Calculated properties

A Cl atom (bonded to Hf; one of 3 alike) of intact adsorbed HfCl4 on amorphous HfO2 with 6.7 F per nm² (coverage 0.84 per nm²) was studied in r2SCAN on r2SCAN+rVV10 geometries (remark: one small patch, and a learned potential made the glass; the surface is metastable, as it has a lower form; a bond of the surface opens), where its Bader charge of Cl (ground state) equals -0.59 e, its Bader charge of Cl (with the core hole, counting its charge) equals 0.12 e, its adsorbate's gain of Bader electrons with the core hole (which overstates the charge transfer) equals 0.13 and its range of the initial-state Cl 2p3/2 shifts over the like atoms (highest less lowest) equals 0.20 eV.
Within DFT (r2SCAN), interstitial Cl (Cl_i) in Nb4N3 (niobium nitride) [I4/mmm, tetragonal] (lowest-energy site, Cl coordinated by 6 Nb and 12 N) is found to have a Bader charge of Cl of -0.80 e and a Bader volume of Cl of 15.3 Å³.
A Cl atom (bonded to Mo, and to Ta of the surface; Cl-Mo 2.52 Å, Cl-surface Ta 2.46 Å; one of 2 alike) of intact adsorbed MoCl5 on clean cubic TaN(100) in a distorted geometry (areal coverage of 0.65 per square nanometer) was studied in r2SCAN on r2SCAN+rVV10 geometries (remark: the thin slab distorts; the surface is metastable, as it has a lower form; may be in another magnetic state), where its Bader charge of Cl (ground state) equals -0.60 e, its Bader charge of Cl (with the core hole, counting its charge) equals -0.01 e and its adsorbate's gain of Bader electrons with the core hole (which overstates the charge transfer) equals 0.63.
A Cl atom (bonded to 3 Ag of the surface) of the adsorbed product of the step MoO2Cl2 → MoO2Cl* + Cl* on bare Ag(111) (coverage 0.87 per nm²) was studied in r2SCAN on r2SCAN+rVV10 geometries (remark: the product may have lower forms), where its Bader charge of Cl (ground state) equals -0.55 e, its Bader charge of Cl (with the core hole, counting its charge) equals -0.01 e and its adsorbate's gain of Bader electrons with the core hole (which overstates the charge transfer) equals 0.54.